crystal & symmetry & case & theory & remark & result & experiment \\
\hline
rock-salt YN & - & ε_biax = +1.5% in the (001) plane, all other strains zero & HISS & - & theoretical band gap 1.60 eV & unstrained YN (Fm-3m): band gap = 1.5 eV \\
Mg2Cd3ZnSe6 & C222 & - & MGGAC & - & theoretical smallest direct gap 2.583 eV & - \\
double perovskite NaLa2TaO6 & - & +3% uniaxial strain parallel to [100] & r2SCAN & - & volume 14.0 Å³ per atom & - \\
Co3Al2Ge2 & Immm, no. 71 & constrained to the Co3Ga2Ge2 lattice & r2SCAN & - & density of states within about 0.2 eV of the Fermi level 0.434 states/eV per atom & - \\
W2AgRh & Pmm2, no. 25 & - & r2SCAN & - & formation energy 0.35 eV per atom & - \\
SrCa2LaNi & P4/mmm, no. 123 & -0.75% (100) biaxial strain & r2SCAN & - & lattice constant c 5.289 Å; density 3.362 g/cm³; mean distance to the nearest neighbour 3.011 Å; shortest distance from Sr to its first shell of neighbours 3.927 Å; longest distance from Sr to its first shell of neighbours 4.131 Å; strain normal to the (100) plane 0.475 % & - \\
KCd2InSe4 & I-42m & +1% biaxial strain in the (001) plane & MACE-MPA-0 (machine-learned potential) & doubtful: it relaxed to a cell whose proportions differ from the given one's by over 8% & energy relative to the unstrained cell 0.221 meV/atom; mean in-plane stress, positive in tension 0.107 GPa & - \\
CdMg3SeTe3 & P3m1, no. 156 & - & AK13 & - & hole mass (harmonic mean over directions) 0.561 m_e & - \\
BeCd2ZnTe4 & R3m, no. 160 & +1% (0001) biaxial strain & HSE06 & - & strain normal to the (0001) plane -0.622 % & - \\
HfGe3O8 & Cmmm, no. 65 & - & r2SCAN & without LO-TO splitting & highest zone-center phonon 856 cm⁻¹ & - \\
TiPb2S3Se3 & P3m1 & - & rVV10 & - & density of states within about 0.2 eV of the Fermi level 0.474 states/eV per atom & - \\
LuS2 & C2/m & - & HSE06+BSE & - & refractive index at 589 nm with excitons 2.856 & - \\
Ga2Al4P3As3 & P-4m2, no. 115 & - & PBEsol & - & formation energy -0.45 eV per atom & - \\
Cd2Sn2As2BiSb & C2, no. 5 & - & HSE06 & doubtful: the gap is so narrow that the bands may be crossed or inverted & theoretical band gap 0.09 eV & - \\
Ga5AlN6 & Cmmm & +2% biaxial strain in the (001) plane, other dimensions held & PBEsol & without LO-TO splitting & highest zone-center phonon 585 cm⁻¹ & - \\
Mo5WH6 & P-62m, no. 189 & - & PBEsol & - & formation energy -0.08 eV per atom & - \\
TaRh & P4/mmm & on the lattice of TaPt & PET-OMAD-S (machine-learned potential) & - & lowest optical phonon at the zone centre (negative if imaginary) 122.3 cm⁻¹ & - \\
Rb2MoI4Br2 & I4/mmm, no. 139 & - & PBEsol & - & magnetic moment 0.22 μB per atom & - \\
AgNb2B6 & P6/mmm, no. 191 & - & PBEsol+DMFT & - & largest lasting moment of a d shell in the paramagnet 0.062 μB; largest instantaneous moment of a d shell 1.681 μB; mass enhancement of the quasiparticles 1.062 & - \\
InGa5P5Sb & P3m1, no. 156 & +2.4% (0001) biaxial strain & PBEsol & - & lowest optical phonon at the zone centre (negative if imaginary) 35.86 cm⁻¹ & - \\
TiCuZnGa & Pmmm & on the lattice of TiAuZnGa & r2SCAN+rVV10 & - & density of states within about 0.2 eV of the Fermi level 0.714 states/eV per atom; mean Fermi velocity 3.744 10⁵ m/s & - \\
ZnO & P3m1, no. 156 & -2.4% (0001) biaxial strain & GW (G0W0@HSE06) & - & theoretical smallest direct gap 2.978 eV & unstrained ZnO (wurtzite, P63mc): band gap = 3.4 eV (300 K) \\
zinc-blende CoN & - & pressure: 9 GPa & rSCAN & - & density of states within about 0.2 eV of the Fermi level 0.692 states/eV per atom; mean Fermi velocity 5.128 10⁵ m/s & - \\
CsRhSe2 & R-3m, no. 166 & - & r2SCAN & - & formation energy -0.82 eV per atom & - \\